Calculated properties

When the bond-breaking step CH$_{3}$OH* → CH$_{2}$OH* + hydrogen adatom on iridium (111) with a preadsorbed CH$_{2}$CHCH$_{2}$ density of 2.9 nm⁻² (1.03 nm² cell) is calculated with harmonic transition-state theory on RPBE//rev-vdW-DF2, the log10 k$_{b}$ (s⁻¹ per site, unit coverages) at 300 °C is 8.4 and the log10 of the reactive sticking coefficient at 300 °C, neglecting site blocking by the layer is -15.4. We ran harmonic transition-state theory on RPBE//rev-vdW-DF2 on the reaction Rh(C2H4)2(Cp)* + H* → Rh(C2H4)2* + CpH* on Rh(100) (remark: the path may rise further; the barrier may be far too high, as the path may not begin at the reactant's lowest pose; only an estimate, as no saddle converged) and found that its log10 k$_{b}$ (s⁻¹ per site, unit coverages) at 300 °C is -2.0. We ran harmonic transition-state theory on r²SCAN+rVV10//rev-vdW-DF2 on the reaction Ru(CH3)F4* → RuF4* + CH3* on Al/Ru-terminated RuAl(110) (remark: the same calculation in rev-vdW-DF2 missed its lab check on barriers; the energy of spin polarization is rev-vdW-DF2's; the barrier may be far too high, as the top wasn't joined to the reactant; no saddle, as the path falls straight to the products; the slab's lower magnetic state isn't used) and found that its log10 k$_{b}$ (s⁻¹ per site, unit coverages) at 300 °C is 5.1. We ran harmonic transition-state theory on RPBE//rev-vdW-DF2 on Si$_{3}$H$_{8}$* → SiH$_{3}$SiHSiH$_{3}$* + H*, Ni/Si-terminated NiSi(111), 1.3 iPr-amd nm⁻² precoverage (1.54 nm² cell, iPr-amd: N,N'-diisopropylacetamidinate) (remark: an adsorbed state may be short-lived; a lower path, on which other bonds change too, may exist) and found that its log10 k$_{b}$ (s⁻¹ per site, unit coverages) at 300 °C is 2.5. When the surface reaction cyclo[CH(SiI)CHCHCHCH](ads) → cyclo[CH(Si)CHCHCHCH](ads) + I(ads) on Ti$_{5}$Si$_{3}$(0001) with mixed Si/Ti termination is calculated with harmonic transition-state theory on r²SCAN+rVV10//rev-vdW-DF2 (remark: the same calculation in rev-vdW-DF2 missed its lab check on barriers; run without spin, with rev-vdW-DF2's change with spin added; the program warned about an electronic state; no saddle, as the path falls straight to the products), the log10 k$_{b}$ (s⁻¹ per site, unit coverages) at 300 °C is 2.6. We ran harmonic transition-state theory on RPBE//rev-vdW-DF2 on AlCl₃* → AlCl₂* + Cl* on Co(0001) (remark: it probably has a faster way to split; an earlier saddle may be higher; a reactant or product has no intact minimum) and found that its log10 k$_{b}$ (s⁻¹ per site, unit coverages) at 300 °C is 10.4. We ran harmonic transition-state theory on RPBE//rev-vdW-DF2 on the reaction Si3H8* + Br* → SiH3SiH2SiH2* + HBr* on Si/Ti-terminated C54-TiSi2(131) (axes a < b < c) (remark: a bond is so stretched that an adsorbate may be little more than its pieces; the saddle has no imaginary mode on a rigid slab; close to its periodic image, so may depend on the cell's size) and found that its log10 k$_{b}$ (s⁻¹ per site, unit coverages) at 300 °C is 1.5. We ran harmonic transition-state theory on RPBE//rev-vdW-DF2 on the reaction SiH3Cl* → SiH3* + Cl* on Si-terminated IrSi(011) (axes b < a < c) precovered with 2.5 CH2CHCH2 per nm² (1.57 nm² cell) (remark: the saddle has no imaginary mode on a rigid slab; the layer rearranges into a higher form than its reference, and a lower one may exist; the saddle is mainly another motion than the bond's breaking; further bonds break past the saddle) and found that its log10 k$_{b}$ (s⁻¹ per site, unit coverages) at 300 °C is -4.0 and its log10 of the reactive sticking coefficient at 300 °C, neglecting site blocking by the layer is -13.9. We ran harmonic transition-state theory on RPBE//rev-vdW-DF2 on the reaction Ru(dmbd)(CO)3* + O* → Ru(dmbd)(CO)2* + CO2* on Ru(10-15) (dmbd: 2,3-dimethylbutadiene) (remark: a bond is so stretched that an adsorbate may be little more than its pieces; the barrier may be far too high, as the path may not begin at the reactant's lowest pose; only an estimate, as no saddle converged) and found that its log10 k$_{b}$ (s⁻¹ per site, unit coverages) at 300 °C is 1.6. We ran harmonic transition-state theory on r²SCAN+rVV10//rev-vdW-DF2 on the reaction Al(CH$_{3}$)$_{3}$Cl* + NiCl* → Al(CH$_{3}$)$_{2}$Cl* + Ni(CH$_{3}$)Cl* on the Al-terminated NiAl(100) surface (remark: the same calculation in rev-vdW-DF2 missed its lab check on barriers; the saddle has no imaginary mode on a rigid slab; close to its periodic image, so may depend on the cell's size) and found that its log10 k$_{b}$ (s⁻¹ per site, unit coverages) at 300 °C is 0.7. We ran harmonic transition-state theory on RPBE//rev-vdW-DF2 on cleavage of SiH$_{3}$Cl* into SiH$_{2}$Cl* + H* on a Mo$_{3}$Si(110) slab terminated by Si and pre-covered by 3.7 N(CH$_{3}$)$_{2}$ per nm² (1.35 nm² cell) (remark: the layer rearranges into a higher form than its reference, and a lower one may exist; the search may have missed a lower arrangement of the layer) and found that its log10 k$_{b}$ (s⁻¹ per site, unit coverages) at 300 °C is 10.4 and its log10 of the reactive sticking coefficient at 300 °C, neglecting site blocking by the layer is -5.6. When SiH$_{3}$CH$_{3}$(a) → CH$_{3}$(a) + SiH$_{3}$(a) on Si-terminated NiSi$_{2}$(111) with 1.7 adsorbed PF$_{3}$ per nm² (1.15 nm² cell) is calculated with harmonic transition-state theory on RPBE//rev-vdW-DF2 (remark: an adsorbed state may be short-lived), the log10 k$_{b}$ (s⁻¹ per site, unit coverages) at 300 °C is -11.6. We ran harmonic transition-state theory on rev-vdW-DF2 on the reaction TaCp2N* → TaCpN* + (Cp)* on N-terminated ε-TaN(10-11) (remark: this method missed its lab check on barriers) and found that its log10 k$_{b}$ (s⁻¹ per site, unit coverages) at 300 °C is 3.6. When the reaction SiH4* → SiH3* + H* on Co/Si-terminated CoSi(100) precovered with 1.3 iPr-amd per nm² (1.56 nm² cell, iPr-amd: N,N'-diisopropylacetamidinate) is calculated with harmonic transition-state theory on rev-vdW-DF2 (remark: this method missed its lab check on clean surfaces' barriers; the saddle has no imaginary mode on a rigid slab; the saddle is mainly another motion than the bond's breaking), the log10 k$_{b}$ (s⁻¹ per site, unit coverages) at 300 °C is 8.2 and the log10 of the reactive sticking coefficient at 300 °C, neglecting site blocking by the layer is 0.0. We ran harmonic transition-state theory on rev-vdW-DF2 on the reaction Mo(CH2CHCH2)Cp(CO)2* + H* → Mo(CH2CHCH2)(CO)2* + CpH* on Mo(321) (remark: this method missed its lab check on barriers; the barrier may be far too high, as the path may not begin at the reactant's lowest pose; only an estimate, as no saddle converged) and found that its log10 k$_{b}$ (s⁻¹ per site, unit coverages) at 300 °C is 0.0.